First-principles data

At the LAK on r2SCAN geometries level, an H atom (of a hydroxyl; nearest O at 0.986 and 1.68 Å; its O has Zn at 2.18 Å (which has 5 O), In at 2.24 Å (5 O), In at 2.25 Å (5 O)) at interstitial H (charge +1; as a hydroxyl; nearest metals Zn at 2.3 Å, Zn at 2.3 Å, Zn at 2.6 Å, In at 2.6 Å and In at 2.8 Å) in amorphous In-Zn oxide (In:Zn = 1:1) (remark: such values missed their lab check, which had only other elements; a learned potential made the glass) shows a ²H QCC (C_Q) of 0.221 MHz and a η (EFG) of 0.03.

At the HSE06 on r2SCAN geometries level, InGaZnO4 (space group R3m) doped with 1.4×10²¹ cm⁻³ Ta on 11.1% of the Zn sites (crystal with Ga and Zn in separate layers, periodic array of neutral dopants, at the undoped r2SCAN lattice, site symmetry m, no spin-orbit coupling) (remark: not checked against measurements) shows a calculated E_g (undoped host) of 2.995 eV.

At the HSE06 level, a B-for-Si substitution paired with a Cl-for-C substitution in 4H-SiC (space group P63mc, hexagonal) (4H polytype, charge +1, spin 1/2, on the hexagonal site of C and the quasi-cubic site of Si, about C1 symmetry, nucleus: C with 4 Si at 1.83 to 1.91 Å, 1.83 Å from the atom with the most spin) shows an isotropic ¹³C hyperfine coupling constant of 29.6 MHz, a b(¹³C) (where A∥ = a + 2b) of 1.60 MHz, a spin-up minus spin-down electron count in the atom's Voronoi cell of 0.029 electrons, an atomic s spin population ρ_s (PAW sphere) of 0.004 electrons and a p-orbital spin population in the atom's PAW sphere of 0.002 electrons.

According to PBEsol, a Hf-for-Mg substitution in rock-salt MgO (charge +1, 1 unpaired electron) (remark: the force constants are rough; sensitive to a small gap between the defect's levels) has an on-site spring constant k_min of hafnium in the most compliant direction of 23.0 eV/Å², an intermediate principal value of the onsite force-constant tensor Φ_ii of the hafnium atom of 24.4 eV/Å² and a Hf self-force constant along the stiffest principal axis of 24.4 eV/Å².